Crystal & Symmetry & Case & Functional & Remark & Result \\
\hline
ordered SrSnSe1.5S0.5 & #8 & - & GGA-PBEsol & - & energy of mixing from SrSnS2 and SrSnSe2 in the Cm structure -3.431 meV/atom \\
Ca2RuSi2(010) slab & #12 & film 8.5 angstroms in thickness & GGA-PBEsol & - & work function 3.46 eV \\
Sc2Te & #12 & - & GGA-PBEsol & - & density of states within about 0.4 eV of the Fermi level 1.029 states/eV per atom; shear modulus (Hill average) 26.96 GPa; Young's modulus (Hill average) 68.08 GPa; Poisson's ratio (Hill average) 0.263; longitudinal speed of sound in a polycrystal 4.205 km/s; transverse speed of sound in a polycrystal 2.385 km/s \\
PdTl2Br2Cl4 & #139 & - & HSE & - & formation energy -0.75 eV per atom \\
SrMnCr2O8 & P-3 & Mo substituting for Cr, 1 in 6 & PBEsol+DMFT & not the ground state & largest lasting moment of a d shell in the paramagnet 4.662 μB; largest instantaneous moment of a d shell 4.700 μB \\
ordered NaCl0.8Br0.2 & #12 & - & MACE-MPA-0 (machine-learned potential) & - & bulk modulus 21 GPa \\
Sc4PdIn3 & - & (110)-oriented film, slab thickness of about 9 Å, surface indexed in the ordered cell & HSE12s & - & computed band gap 0.00 eV \\
ScNi4Zn & #216 & - & r²SCAN & - & density of states within about 0.4 eV of the Fermi level 0.700 states/eV per atom \\
V2CrB6(10-10) slab & #191 & film 8.9 angstroms in thickness & r²SCAN & - & density of states within about 0.2 eV of the Fermi level 0.379 states/eV per atom; spin polarisation near the Fermi level -3.46 %; largest spin moment on one atom 1.810 μB \\
Sb3AsS6 & #11 & - & DFT-LDA & doubtful: it includes the strain energy of another functional's geometry & formation energy -0.30 eV per atom \\
La2Au4AgGe3 & #115 & Va_Au⁰ (site 3 of 3), cell size N_atoms = 30 & HSE & - & density of states within about 0.4 eV of the Fermi level 0.332 states/eV per atom \\
Ta2VFe & #225 & - & r²SCAN & - & density of states within about 0.2 eV of the Fermi level 0.923 states/eV per atom; mean Fermi velocity 2.881 10⁵ m/s \\
HfZr2S3Se3 & - & Va_Zr⁰ (site 2 of 2) in a sheet, relative to the pure elements, supercell of 27 atoms & HSE & doubtful: it includes the strain energy of another functional's geometry & formation energy 6.89 eV \\
ordered MgSe0.5S0.5 & #123 & - & AM05 & doubtful: it includes the strain energy of another functional's geometry & energy of mixing from MgSe and MgS in the Fm-3m structure 21.27 meV/atom \\
HfZr2TiO8 & C222 & - & HSE & - & volume 13.4 Å³ per atom \\
ordered ZnS0.8Se0.2(100) slab & #119 & film 7.7 angstroms in thickness & GGA-PBEsol & - & ionization potential 5.87 eV \\
HgMnF6 & R-3 & neutral F interstitial, 32-atom cell & GGA-PBEsol & - & net spin moment of the cell 13 μB; largest spin moment on one atom 2.473 μB \\
SrIr5Zn7 & #5 & In_Zn (next to 5 Ir, 1 Sr and 4 Zn), 1 in every 14 substituted & r²SCAN & - & substitution energy 0.20 eV \\
Sc8C3NS3 & R-3m & neutral C vacancy, 30-atom cell & GGA-PBEsol & - & density of states within about 0.4 eV of the Fermi level 0.429 states/eV per atom \\
Ta8Au(110) slab & #139 & film 20.4 angstroms in thickness & rMS-RPBEl & - & density of states within about 0.2 eV of the Fermi level 0.912 states/eV per atom \\
SrSnS2 & P21/m & (001) surface, 11.8 Å film & HISS & - & computed smallest direct gap 0.992 eV \\
BaWN3(010) slab & #12 & film 3.9 angstroms in thickness & HSE & - & mean distance to the nearest neighbour 1.855 Å; distance between the film's outermost nuclei 2.609 Å; shortest distance between two atoms 1.303 Å \\
Co2NiTe6 & #162 & - & DFT-LDA & - & bulk modulus 68 GPa \\
RuCo2Ag(11-20) slab & #156 & film 7.9 angstroms in thickness & r2SCAN+rVV10 & - & density of states within about 0.2 eV of the Fermi level 0.766 states/eV per atom; spin polarisation near the Fermi level -36.44 %; largest spin moment on one atom 2.136 μB \\